Computed values

bare (110)-oriented tungsten surface, surface W atom (bonded to 10 W, and to F of the adsorbate; level with the adsorbate-free surface's top heavy atom; one of 5 alike) beside reacted SF6 (split into FS (on W) and 5 × F (on W)), 0.88 nm⁻² coverage / PBEsol ΔSCF on r2SCAN+rVV10 geometries (remark: its lab check passed, but had no case like this; other products may be lower) / W 4f7/2 BE (vs. EF, one-point calibration to experiment) 31.36 eV / tungsten 4f7/2 core-electron binding energy shift (ΔCEBE) from the same level in the substrate -0.03 eV